Calculated properties

With r2SCAN+rVV10, we obtain for R-3m Ba2NF(10-14) on I41/amd BaCu2O2(001) a work of separation (WoS) of 1.46 J/m², a shortest interatomic distance across the interface of 1.87 angstrom and an interface dipole of -0.53 eV.
With r2SCAN+rVV10, we obtain for a hexagonal AuSn (0001)/rhombohedral CaUO4 (01-12) stack (remark: this method failed a lab check: work of separation) a work of separation (WoS) of 0.72 J/m².
Calculations on Fm-3m SrCl2(111) on P2/c LuTaO4(010) with r2SCAN+rVV10 yield a work of separation (WoS) of 0.33 J/m², a shortest interatomic distance across the interface of 2.62 angstrom and an interface dipole of -0.09 eV.
Calculations on Ibam Ba2ZnSb2(010) on F-43m AlSb(110) with r2SCAN+rVV10 yield a work of separation (WoS) of 0.53 J/m², a shortest interatomic distance across the interface of 2.84 angstrom and an interface dipole of -1.78 eV.
Calculations on Pnma SrIn2O4(100) on P63/mmc WSe2(0001) with r2SCAN+rVV10 yield a work of separation (WoS) of 0.62 J/m², a shortest interatomic distance across the interface of 2.76 angstrom and an interface dipole of 0.60 eV.
Calculations on a tetragonal HfO2 (001)/tetragonal InGaP2 (001) [zincblende (100)] stack with r2SCAN+rVV10 yield a work of separation (WoS) of 0.61 J/m², a shortest interatomic distance across the interface of 1.94 angstrom and an interface dipole of -0.44 eV.
With r2SCAN+rVV10, we obtain for P212121 Ag2SiO3(010) on P63/mmc BN(0001) a work of separation (WoS) of 0.30 J/m², a shortest interatomic distance across the interface of 1.63 angstrom and an interface dipole of -0.39 eV.
With r2SCAN+rVV10, we obtain for Pn-3m Cu2O(111) on Pnma Tl2BeF4(100) a work of separation (WoS) of 0.63 J/m², a shortest interatomic distance across the interface of 1.89 angstrom and an interface dipole of 0.39 eV.
With r2SCAN+rVV10, we obtain for a cubic ZrN (100)/hexagonal CoSn (10-10) stack a work of separation (WoS) of 2.43 J/m², a shortest interatomic distance across the interface of 1.84 angstrom and a contact potential of -2.14 eV.
Calculations on F-43m InP(100) on Cmce BaB2Se6(001) with r2SCAN+rVV10 yield a work of separation (WoS) of 0.29 J/m², a shortest interatomic distance across the interface of 2.85 angstrom and an interface dipole of 0.38 eV.
With r2SCAN+rVV10, we obtain for the MnSb2Te4 bilayer (remark: this method failed a lab check: work of separation) a reversible work of separation per unit interface area of 0.316 J/m².
Calculations on a GaSe (0001) (P-6m2)/cubic CeO2 (111) stack with r2SCAN+rVV10 yield a work of separation (WoS) of 0.46 J/m², a shortest interatomic distance across the interface of 3.36 angstrom and an interface dipole of -0.44 eV.
With r2SCAN+rVV10, we obtain for a cubic YNi2 (100)/orthorhombic Co2Si (100) stack a work of separation (WoS) of 3.99 J/m², a shortest interatomic distance across the interface of 2.24 angstrom and a contact potential of -1.37 eV.
Calculations on a tetragonal In (101)/cubic SrTiO3 (100) stack with r2SCAN+rVV10 (remark: this method failed a lab check: work of separation) yield a work of separation (WoS) of 0.68 J/m².
Calculations on a SiO2 (101) (P41212)/rhombohedral Cr2O3 (0001) stack with r2SCAN+rVV10 yield a work of separation (WoS) of 1.81 J/m², a shortest interatomic distance across the interface of 1.61 angstrom and an interface dipole of 3.31 eV.
Calculations on an orthorhombic LaCrO3 (001)/cubic LaAlO3 (110) stack with r2SCAN+rVV10 yield a work of separation (WoS) of 3.87 J/m², a shortest interatomic distance across the interface of 1.89 angstrom and an interface dipole of 0.03 eV.
With r2SCAN+rVV10, we obtain for I41/a SrAu2O4(100) on Fm-3m CsF(110) a work of separation (WoS) of 0.96 J/m², a shortest interatomic distance across the interface of 2.04 angstrom and an interface dipole of 2.52 eV.
With r2SCAN+rVV10, we obtain for HfO2 (001) (baddeleyite type) covered by Cd (0001) (remark: this method failed a lab check: a work of adhesion's change between two substrates) an interfacial cleavage energy of 0.60 J/m², an adhesion energy W_ad (capped at twice the metal's surface energy) of 0.60 J/m² and a contact angle of 73 degrees.
Calculations on a monoclinic CoGe (001)/trigonal SnSe2 (0001) stack with r2SCAN+rVV10 (remark: this method failed a lab check: work of separation) yield a work of separation (WoS) of 1.77 J/m².
Calculations on a hexagonal VB2 (10-11)/hexagonal Ru (10-10) stack with r2SCAN+rVV10 yield a work of separation (WoS) of 4.75 J/m², a shortest interatomic distance across the interface of 2.06 angstrom and a contact potential of -0.13 eV.
Calculations on MoN-ended δ-MoN-structured MoN (11−20) covered by In (101) with r2SCAN+rVV10 yield an interfacial cleavage energy of 2.09 J/m², an adhesion energy W_ad (capped at twice the metal's surface energy) of 1.03 J/m², a contact angle of 0 degrees and an interfacial distance of 2.21 angstrom.
Calculations on Fm-3m PbSe(110) on F-43m ZnS(110) with r2SCAN+rVV10 yield a work of separation (WoS) of 0.37 J/m², a shortest interatomic distance across the interface of 2.50 angstrom and an interface dipole of -0.92 eV.
Calculations on a tetragonal TiGa3 (112)/orthorhombic BiVO4 (010) stack with r2SCAN+rVV10 (remark: this method failed a lab check: work of separation) yield a work of separation (WoS) of 1.27 J/m².
Calculations on P6/mmm YSi2(10-10) on Fm-3m NbN(100) with r2SCAN+rVV10 yield a work of separation (WoS) of 1.52 J/m², a shortest interatomic distance across the interface of 1.89 angstrom and a contact potential of 1.35 eV.
With r2SCAN+rVV10, we obtain for a W (110) (Pm-3n)/cubic PbTiO3 (110) stack (remark: this method failed a lab check: work of separation) a work of separation (WoS) of 3.07 J/m².
Calculations on Fm-3m Co(100) on Fm-3m ScAs(100) with r2SCAN+rVV10 yield a work of separation (WoS) of 2.28 J/m², a shortest interatomic distance across the interface of 2.45 angstrom and a contact potential of 0.16 eV.
Calculations on a hexagonal Zr (10-10)/HfO2 (100) (Pca21) stack with r2SCAN+rVV10 (remark: this method failed a lab check: work of separation) yield a work of separation (WoS) of 2.64 J/m².
With r2SCAN+rVV10, we obtain for a monoclinic Ni5Ge3 (100)/cubic AlSb (110) stack (remark: this method failed a lab check: work of separation) a work of separation (WoS) of 2.12 J/m².
With r2SCAN+rVV10, we obtain for P213 CoSi(110) on P4/mbm Nb3B2(100) a work of separation (WoS) of 5.00 J/m², a shortest interatomic distance across the interface of 2.00 angstrom and a contact potential of 1.64 eV.
With r2SCAN+rVV10, we obtain for Pbcm PbO(100) on R-3c Al2O3(0001) a work of separation (WoS) of 0.91 J/m², a shortest interatomic distance across the interface of 1.80 angstrom and an interface dipole of -1.38 eV.
With r2SCAN+rVV10, we obtain for CuAl2-structured Ta2Si (112) covered by CuAu (101) an interfacial cleavage energy of 3.19 J/m², an adhesion energy W_ad (capped at twice the metal's surface energy) of 2.81 J/m², a contact angle of 0 degrees and an interfacial distance of 1.71 angstrom.
With r2SCAN+rVV10, we obtain for a tetragonal TiGa3 (101)/tetragonal TaO2 (100) stack a work of separation (WoS) of 1.87 J/m², a shortest interatomic distance across the interface of 2.02 angstrom and a contact potential of -0.23 eV.